Simulation summary

| crystal | symmetry | functional | mean distance from the Ga site to its first shell of neighbours [Å] |
|---|---|---|---|
| Ga5N2PSbAs | Cm | PBEsol | 2.158 |
| monoclinic Ga4N2PAs | Pm | r2SCAN | 2.111 |
| monoclinic gallium(III) oxide | C2/m | PBEsol | 2.139 |